Formula  Symmetry  Case  Functional  Theoretical minimum direct band gap [eV]
Al<sub>2</sub>NP  P3m1  +2% equibiaxial strain in (0001)  B3LYP  1.085